1. amorphous In2O3, O atom (bonded to 3 In; 2.69 Å from the defect) at an O vacancy holding one H (charge +1; as H on metal; the missing O was bonded to 4 In; nearest metals In at 2.2 Å, In at 2.3 Å, In at 2.3 Å, In at 2.6 Å and In at 3.9 Å): r2SCAN (remark: such values missed their lab check; a learned potential made the glass) C_Q(¹⁷O) -2.55 MHz, EFG asymmetry parameter η 0.56
2. diamond-cubic Ge (space group Fd-3m), Co on Ge's site, at the measured lattice, charge 0, spin 1/2, about C3v symmetry, nucleus: Ge with 4 Ge at 2.45 to 2.47 Å, 3.97 Å from the atom with the most spin, mean of 6 alike: r²SCAN on HSE06 geometries (remark: may be spin-contaminated; the isotropic part lacks core polarization) ⁷³Ge isotropic HF parameter a -1.72 MHz, anisotropic ⁷³Ge hyperfine coupling constant b (A∥ = a + 2b) 0.92 MHz
3. rhombohedral GaInO₄Zn (space group R3m, rhombohedral), Y substituting for Ga (Y_{Ga}), modeled as ordered, uncharged defect: r²SCAN + T-matrix (remark: not checked against measurements; the real, disordered material conducts heat much less well) lowest resonant phonon-scattering frequency, sharp or broad, from the scattering phase shifts 2.5 THz
4. CaF2 (space group Fm-3m), Y on Ca's site next to interstitial H, charge 0, atom: Ca with 8 F at 2.34 to 2.40 Å, 2.7 Å from the defect: r²SCAN ΔSCF (remark: such values missed their lab check, which had only other elements) change in calcium 2p binding energy from its perfect-crystal value -0.15 eV, Ca 2p initial-state CLS vs. defect-free bulk 0.15 eV, final-state term of the Ca 2p CLS (referenced to the defect-free bulk) -0.30 eV
5. cubic GaSb (space group F4̄3m, cubic), Sb primary knock-on atom (PKA), struck atom coordinated to 4 Ga, 144 atoms per cell, 0 K, momentum transfer along [-0.08 -1 -0.75], 33° off the direction to a bonded atom, Sb lying 4.3 Å downrange at a lateral offset of 0.7 Å: r²SCAN molecular dynamics maximum kinetic energy of any atom other than the PKA at a recoil energy of 6.91 eV 2.2 eV, maximum kinetic energy of any atom other than the PKA at a recoil energy of 8.29 eV 2.5 eV, maximum kinetic energy of any atom other than the PKA at a recoil energy of 9.95 eV 2.9 eV, maximum kinetic energy of any atom other than the PKA at a recoil energy of 11.9 eV 3.4 eV, maximum kinetic energy of any atom other than the PKA at a recoil energy of 14.3 eV 4.0 eV, maximum kinetic energy of any atom other than the PKA at a recoil energy of 15.7 eV 4.3 eV
6. Mg at an Zr site in a-Zr₄₁Si₁₁N₄₈, averaged over sites: RPBE on r²SCAN geometries (remark: not checked against measurements; a learned potential made the glass; sites were chosen for an easy hop of the host's atom) E_m into a neighbouring V_Zr 0.91 eV
7. gaseous YH(OMe)2, name: hydridodimethoxoyttrium: binary-encounter-Bethe (BEB) theory on G0W0 levels//ωB97X-D3(BJ) (remark: not checked against measurements) total electron impact ionisation cross-section at 70 eV 15.3 Å², total electron impact ionisation cross-section at 100 eV 14.9 Å², total electron impact ionisation cross-section at 200 eV 12.0 Å², total electron impact ionisation cross-section at 500 eV 7.15 Å², total electron impact ionisation cross-section at 1000 eV 4.36 Å²
8. gas-phase protolysis Rh(EtCp)(chd) + HI → Rh(chd)I + EtCpH, EtCpH: 1-ethylcyclopentadiene, chd: 1,3-cyclohexadiene: ωB97X-D3(BJ) entropy of reaction at 298 K and 1 bar 52.1 J/(mol K), ΔZPE of reaction 10.1 kJ mol⁻¹